DFT results

With transition-state theory on r²SCAN+rVV10, we obtain for the reaction MoOF4 → MoOF3* + F* at a full inhibitor layer of (dimethylamino)trimethylsilane (bound by SiMe3(NMe2) + H* → SiC3H9* + C2H7N; 2.8 per nm²), less one molecule per cell, on amorphous SiO2 with 4.1 OH per nm² (1.45 nm² cell, gas at 10 Pa) (remark: not checked against measurements; an unconfirmed saddle; one patch of a glass that a learned potential made; the slab has a lower form; with estimated vibrations) a log10(A / s⁻¹) for the reaction from the adsorbed state at 400 °C of 12.4 and a log10(k/s⁻¹) from the adsorbed state at 400 °C of 5.6.